{"formula": "CH3CH2CHC adsorbed on Rh(211)", "xc": "rev-vdW-DF2", "shortest C–Rh bond length between adsorbate and surface [angstrom]": 2.00, "length of the longest C-C bond within the adsorbed species [angstrom]": 1.53}